First-principles data

When the reaction Zr(Cp)* → Zr* + (Cp)* on Si-terminated ZrSi2(021) (axes c < a < b) is calculated with rev-vdW-DF2 (remark: the saddle has no imaginary mode on a rigid slab; the surface itself rearranges; DFT didn't follow the whole path), the Zr-C bond length in the transition state (breaking bond) is 2.36 Å, the net Bader charge of the adsorbate at the transition state is 0.22 e and the E_ZPE(TS) − E_ZPE(IS) is -0.09 eV.